Calculated properties

## Mg2BN2Cl (C2/c)
DFT-r2SCAN results
remark: without LO-TO splitting
highest Γ-point phonon frequency: 1765 cm^-1

## AlTi2NbB (#123)
MS-B86bl results
D(E) averaged from about 0.2 eV below to about 0.2 eV above EF: 0.588 states/eV per atom

## VRh (P4/mmm)
rMS-RPBEl results
D(E) averaged from about 0.2 eV below to about 0.2 eV above EF: 1.050 states/eV per atom
mean Fermi speed: 4.457 10⁵ m/s

## InRh4ZrMg2 (#123)
PET-OMat-S (machine-learned potential) results
enthalpy of formation: -0.68 eV atom⁻¹